Simulation summary

near-interfacial H_i defect in an a-HfO2/a-SiO2 stack, 2.5 Å from interface 2 in a-SiO2, bonded to 1 O for q = +1 and to 1 Si for q = -1
functional: HSE06 hybrid DFT
remark: one site in one model; a metastable level; includes a wider rearrangement of the stack; the H stays a proton, with its electrons on the stack's own atoms; not converged with the cell's size; this method missed its lab check
(0/-1) charge transition level above the VBM of amorphous HfO2: 2.41 eV
depth of the (0/-1) defect level below the conduction band edge of amorphous HfO2: 3.15 eV
(0/-1) charge transition level above the VBM of amorphous SiO2: 2.90 eV
depth of the (0/-1) defect level below the conduction band edge of amorphous SiO2: 4.57 eV

near-interfacial H_i defect in an a-HfO2/a-Al2O3 stack, 1.4 Å from interface 2 in a-Al2O3, bonded to 1 O for q = +1 and to 2 Hf for q = -1
functional: HISS
remark: one site in one model; a metastable level in HSE06; the H stays a proton, with its electrons on the stack's own atoms; the same calculation in HSE06 missed its lab check
(+1/0) charge transition level above the VBM of amorphous HfO2: 5.18 eV